r²SCAN gives NaZnAs [P4/nmm] a cell parameter a of 4.142 Å, a c-axis length of 7.051 Å, a calculated density of 4.482 g/cm3, a mean nearest-neighbor separation of 2.732 Å and an average bond length from Zn to its 4 closest atoms of 2.575 Å. In the lab, it shows a = 4.176, c = 7.088 Å (C38). r²SCAN predicts that the antifluorite lithia (111) surface (16.0 Å film) has a calculated Eg (direct) of 3.436 eV. GW (G0W0@PBE) gives ScInAl₂O₆ [R3] a calculated bandgap energy of 5.26 eV. PBE predicts that the neutral point defect v_Sb in YMgBiSb [P4/nmm] (32-atom cell) has a density of electronic states g(E) within roughly 0.4 eV on either side of the Fermi level of 0.508 states/eV per atom. optB88-vdW gives the (001) surface of InScO3 [C2/m] (19.7 Å film) an electron affinity (EA) of 4.03 eV. r²SCAN gives the point defect P_S in tricobalt tetrasulfide (Co₃S₄) [Fd3̄m] (6.25% P) a density of electronic states g(E) within roughly 0.4 eV on either side of the Fermi level of 0.660 states/eV per atom. r²SCAN+rVV10 gives a two-dimensional crystal of CdCl2-type cobalt(II) chloride [R3̄m] (2 layers) a maximum site-projected spin moment of 2.625 μ_B. PBE predicts that the fcc nickel (001) surface (15.8 Å film) has a total density of states (TDOS) at EF of 1.748 states/eV per atom, a spin polarization near EF of -81.31 % and a maximum site-projected spin moment of 0.771 μ_B.